Compound; Symmetry; System; Method; Remark; Result
Al1 Fe3 Ni4; No. 139; -; DFT-r2SCAN; -; "N(E) within ~0.4 eV of EF 0.600 states/eV per atom; spin polarisation of the electronic states near the Fermi level -47.05 %; largest local spin magnetic moment μ_spin 3.043 Bohr magnetons"
Ca3 Cu7 Ga2; No. 12; -; DFT-PBEsol; -; N(E) within ~0.4 eV of EF 0.468 states/eV per atom
As3 Ir4 La2 Mn1; No. 21; Sb dopant on an As site (4-fold site), 1 in 9; MS1; not the ground state; "N(E) within ~0.4 eV of EF 0.523 states/eV per atom; spin polarisation of the electronic states near the Fermi level -9.34 %; total magnetic moment per cell 12.12 Bohr magnetons; largest local spin magnetic moment μ_spin 3.797 Bohr magnetons"
B1 Co1 Ni1; No. 43; Al dopant on a Co site, 1 in 8; DFT-HSE06; -; N(E) within ~0.4 eV of EF 0.362 states/eV per atom
MgVRuCo; F-43m; neutral Mg-on-Co antisite, 32-atom cell; r2SCAN+rVV10; doubtful: the average over energy may be far from the value at the Fermi level itself, and can even change the other way; N(E) within ~0.4 eV of EF 0.377 states/eV per atom
PdAg3; P63/mmc; neutral Ag-on-Pd antisite, 24-atom cell; HLE17; -; N(E) within ~0.4 eV of EF 0.208 states/eV per atom
Ag5 Cu4; No. 157; Cd dopant on an Ag site (next to 8 Ag and 4 Cu), 6.67% Cd; DFT-HSE06; doubtful; N(E) within ~0.4 eV of EF 0.282 states/eV per atom
Pd3Ni3GeSi5; P4mm; Pt substituting for Ni (site 2 of 3), 1 in 12; SOGGA; -; N(E) within ~0.4 eV of EF 0.310 states/eV per atom
6R-tantalum diselenide; -; -; rVV10; -; N(E) within ~0.4 eV of EF 0.575 states/eV per atom
Sb1 Sc2 Te1; No. 123; S dopant on a Te site, 1 in 8; vdW-DF3-opt2; doubtful; N(E) within ~0.4 eV of EF 0.496 states/eV per atom
Au3 Cu1; No. 221; -; r2SCAN-L; -; N(E) within ~0.4 eV of EF 0.287 states/eV per atom
IrPtNi2Al4; Cm; Cu substituting for Ni (next to 8 Al, 4 Ir, 1 Ni and 1 Pt), 1 in 8; DFT-r2SCAN; -; N(E) within ~0.4 eV of EF 0.396 states/eV per atom